Calculated properties

| Formula | Symmetry | Theory | Result |
|---|---|---|---|
| Y2Ir | Pnma | r2SCAN | theoretical density 8.37 g/cm³; E_compound − E_competing phases 27 meV/atom; cohesive energy per atom 5.86 eV per atom; density of states at the Fermi level 1.00 per eV per atom |
| tetragonal Y5SnTe4 | I4/m | r2SCAN | theoretical density 6.02 g/cm³; E_compound − E_competing phases 4 meV/atom; cohesive energy per atom 4.76 eV per atom; density of states at the Fermi level 0.45 per eV per atom |
| Y2Ir3Ge5 | Ibam | r2SCAN | theoretical density 10.35 g/cm³; E_compound − E_competing phases -2 meV/atom; cohesive energy per atom 5.68 eV per atom; density of states at the Fermi level 0.34 per eV per atom |
| monoclinic Mg2ZnTe3 | Cc | r2SCAN | theoretical density 4.30 g/cm³; E_compound − E_competing phases 13 meV/atom; cohesive energy per atom 2.83 eV per atom |
| hexagonal Hf2Mn12P7 | P-6 | r2SCAN | theoretical density 7.59 g/cm³; E_compound − E_competing phases 13 meV/atom; cohesive energy per atom 4.28 eV per atom; density of states at the Fermi level 0.53 per eV per atom |
| cubic Zr2TcCo | Fm-3m | r2SCAN | theoretical density 8.25 g/cm³; E_compound − E_competing phases -12 meV/atom; cohesive energy per atom 5.98 eV per atom; density of states at the Fermi level 0.43 per eV per atom |
| monoclinic NaHf3Te6 | C2/m | r²SCAN+rVV10 | theoretical density 7.03 g/cm³; E_compound − E_competing phases -1 meV/atom; cohesive energy per atom 4.62 eV per atom; density of states at the Fermi level 0.34 per eV per atom |
| Ba3Tc2O8 | R-3m | r2SCAN | theoretical density 5.58 g/cm³; E_compound − E_competing phases 66 meV/atom; cohesive energy per atom 5.56 eV per atom |